Formula & Case & Method & Remark & Energy change from the bare film (per O replaced by 2 F, taking up HF and giving off H2O, negative if favorable) [eV] \\
\hline
a free-standing (011) film of 8 cation layers cut from polar orthorhombic (Pca21) Hf0.5Zr0.5O2 & polar axis c, Hf and Zr in alternate planes, with 1 × (O replaced by 2 F) on each face per 37 Å² cell, faces named by its polarization as cut & r2SCAN on r2SCAN+rVV10 geometries & not checked against measurements; the film left that phase as it relaxed, and what it became depends on the search; the bare film is only metastable & -3.108 \\